DFT results

Compound & Symmetry & Method & Refractive index at 589 nm (at 53° from c) & Refractive index at 589 nm (at 19° from a) & Refractive index at 589 nm (at 35° from b) \\
\hline
C12H32Br2NiO4S6 & P-1 & r2SCAN+rVV10 shifted to the HSE06 gap & 1.78 & 1.79 & 1.79 \\